Calculated properties

crystal & space group & theory & remark & top optical phonon [cm-1] \\
\hline
trigonal Ba3CaIr2O9 (barium calcium iridium oxide) & P-3m1 & r²SCAN & without LO-TO splitting & 772 \\
HAsTeO5 & P21/c & r2SCAN+rVV10 & without LO-TO splitting & 2846 \\
cubic ordered Cd0.75Zn0.25Se & P-43m & r2SCAN+rVV10 & without LO-TO splitting & 197 \\
orthorhombic La5Ge2C2 & Pbam & r²SCAN & without LO-TO splitting & 1231 \\